Computed values

amorphous indium gallium zinc oxide with an atomic ratio of In:Ga:Zn = 2:1:2, O atom (bonded to 2 In and 1 Zn; 3.01 Å from the defect) at an O vacancy holding one H (charge +1; as H on metal; the missing O was bonded to 3 In and 1 Zn; nearest metals Zn at 1.8 Å, In at 2.2 Å, In at 2.4 Å, In at 2.6 Å and In at 3.2 Å) by LAK on r2SCAN geometries (remark: such values missed their lab check; a learned potential made the glass) => ¹⁷O quadrupole coupling C_Q (eQV_zz/h) 3.81 MHz
amorphous indium gallium zinc oxide with an atomic ratio of In:Ga:Zn = 1:1:2, O atom (bonded to 1 Ga and 3 Zn; 3.93 Å from the defect) at interstitial H (charge -1; as H on metal; nearest metals Zn at 1.7 Å, In at 1.9 Å, Zn at 2.3 Å, Zn at 2.9 Å and Ga at 3.1 Å) by HSE06 on r2SCAN geometries (remark: such values missed their lab check; a learned potential made the glass; usually not the lowest form at this charge; includes a lasting rearrangement of the glass; the sign means little, as η is near 1) => ¹⁷O quadrupole coupling C_Q (eQV_zz/h) -2.55 MHz
amorphous InGaZnO4, O atom (bonded to 2 In and 1 Ga; 2.61 Å from the defect) at interstitial H (charge +1; as a hydroxyl; nearest metals Ga at 2.5 Å, In at 2.6 Å, In at 2.8 Å, Zn at 2.8 Å and Ga at 2.8 Å) by LAK on r2SCAN geometries (remark: such values missed their lab check; a learned potential made the glass) => ¹⁷O quadrupole coupling C_Q (eQV_zz/h) 4.81 MHz
In-Zn-O in the amorphous phase (In:Zn at. ratio 5:1), O atom (bonded to 3 In; to 4 In without the defect; 3.07 Å from the defect) at an O vacancy (charge +2; the missing O was bonded to 3 In; nearest metals In at 2.0 Å, In at 2.3 Å, In at 2.7 Å, In at 3.2 Å and In at 3.3 Å) by DFT-r2SCAN (remark: such values missed their lab check; a learned potential made the glass; the sign means little, as η is near 1) => ¹⁷O quadrupole coupling C_Q (eQV_zz/h) -2.06 MHz, ηQ 0.98